Calculated properties

Formula  Space group  Case  Method  Result
CdPb5S6  P-3m1  (10-10) facet, t_film = 3.6 Å  PET-MAD-S 1.6 (machine-learned potential)  surface energy γ 0.5 J m-2
TiWP2  P-3m1  (10-10) surface, 11.0 Å film  r2SCAN  mean nearest-neighbour (NN) spacing 2.433 angstrom; geometric slab thickness excluding atomic radii 10.47 angstrom; shortest interatomic distance d_min 2.343 angstrom
GaIn4As2Sb3  Cm  -  r2SCAN  mean atomic volume 31 Å³ per atom
6H-BaRuO3  P63/mmc  Sr substituting for Ba (site 1 of 2), 1 in 6  mBEEF  average DOS within approximately ±0.4 eV of the Fermi level 0.635 states/eV per atom
Se8Sn3Zr  P2/m  freestanding sheet, 2-layer-thick film  HSE06+D3  conduction band minimum below the vacuum level 5.6 eV
NbS2  -  freestanding sheet  PBEsol  average DOS within approximately ±0.4 eV of the Fermi level 0.497 states/eV per atom
Fe2NiPt  R-3m  (11-20) facet, t_film = 6.5 Å  r2SCAN  WF 4.4 eV
FeNiPt  P4mm  -  PBEsol+DMFT  largest persistent d-electron local moment in the paramagnet 2.483 μB; maximum instantaneous local moment of a d shell 2.747 μB
Cd4Se2Te3Zn  Imm2  -  r2SCAN  E_form -0.6 eV/atom
B6MoV2  P6/mmm  Mn_V center, 1 out of 6  PBEsol  average DOS within approximately ±0.4 eV of the Fermi level 0.430 states/eV per atom; degree of spin polarisation around E_F 2.89 %; net spin magnetisation per cell 2.24 μB; maximum atom-resolved spin moment 2.105 μB
β-ClFe2H3O3  -  Cu_Fe center (4-fold site), 1 out of 8  r2SCAN  cell parameter a 6.933 angstrom; lattice parameter c 14.30 angstrom; avg. dopant–NN distance (4 neighbors) 2.075 angstrom; volume change per atom -0.225 %
ScTi3  Cmcm  -  r2SCAN  cell parameter a 6.085 angstrom; lattice parameter b 10.51 angstrom; lattice parameter c 4.707 angstrom; mass per unit volume 4.161 g/cm^3; mean nearest-neighbour (NN) spacing 2.926 angstrom; shortest interatomic distance d_min 2.914 angstrom
AlB2-type B2Sc  P6/mmm  Pb_Sc center, 1 out of 8  r2SCAN  average DOS within approximately ±0.4 eV of the Fermi level 0.299 states/eV per atom
Bi3InSe6  Cmc2_1  Ga_In center, 1 out of 4  HSE06  substitution energy -0.1 eV
CuMo  P4/mmm  (110) facet, t_film = 9.1 Å  r²SCAN+rVV10  average DOS within approximately ±0.2 eV of the Fermi level 1.148 states/eV per atom
InHBr  C2/m  (001) surface, 13.4 Å film  TM  conduction band minimum below the vacuum level 2.9 eV